Simulation summary

crystal	space group	system	theory	result
Co1 Mn1	Cmmm, No. 65	(010) face	RPBE	ΔE_H (RPBE) -0.30 eV
Cd1 N8 Sn4 Zn3	C2, No. 5	-	hybrid DFT (HSE06)	calculated E_g (with SOC) 0.91 eV